We ran r2SCAN+rVV10 on a short-circuited Ni(001)/PbZr0.5Ti0.5O3(001)/Ni(001) capacitor with a tetragonal P4mm film (16 cation planes thick, ending in (Zr,Ti)O2 below and PbO above, ordered alloy, fcc Ni strained to fit the film, single domain, polarized away from the top interface, planes counted from the interface that the polarization points away from) (remark: not checked against measurements; an interface reacted) and found that its out-of-plane polar cation-anion offset in cation plane 7 is 0.41 Å, its out-of-plane polar cation-anion offset in cation plane 8 is 0.31 Å, its out-of-plane polar cation-anion offset in cation plane 9 is 0.41 Å, its out-of-plane polar cation-anion offset in cation plane 10 is 0.31 Å, its out-of-plane polar cation-anion offset in cation plane 11 is 0.41 Å and its out-of-plane polar cation-anion offset in cation plane 12 is 0.31 Å. We ran r2SCAN+rVV10 on (0001)-oriented WZ GaN between two shorted LaNiO3(001) electrodes terminated by NiO2 planes (8 cation planes thick, cubic perovskite LaNiO3 strained to fit the film, single domain, planes counted from the interface that the polarization points away from) (remark: not checked against measurements; an electrode reconstructed; an interface reacted) and found that its out-of-plane polar cation-anion offset in cation plane 7 is 0.64 Å and its out-of-plane polar cation-anion offset in cation plane 8 is 0.65 Å. When (0001)-oriented wurtzite Al0.67Sc0.33N between short-circuited titanium-terminated TiN(111) electrodes (8 cation planes thick, ordered alloy with zigzag chains of the rarer cation, rock-salt TiN strained to fit the film, abrupt single-domain model, with Hf in place of all the outermost cations at its top interface, polarized toward the top interface, planes counted from the interface that the polarization points away from) is calculated with r2SCAN+rVV10 (remark: not checked against measurements; the electrode is strained by up to 5.6%), the out-of-plane polar cation-anion offset in cation plane 7 is 0.50 Å and the out-of-plane polar cation-anion offset in cation plane 8 is 0.20 Å. When a short-circuited TiB2(0001)/Ga0.67Sc0.33N(0001)/TiB2(0001) capacitor with a wurtzite film and Ti-terminated electrodes (8 cation planes thick, ordered alloy with zigzag chains of the rarer cation, AlB2-type TiB2 strained to fit the film, single domain, planes counted from the interface that the polarization points away from) is calculated with r2SCAN+rVV10 (remark: not checked against measurements; the electrode is strained by up to 5.3%; an interface reacted), the out-of-plane polar cation-anion offset in cation plane 7 is 0.63 Å and the out-of-plane polar cation-anion offset in cation plane 8 is -1.25 Å.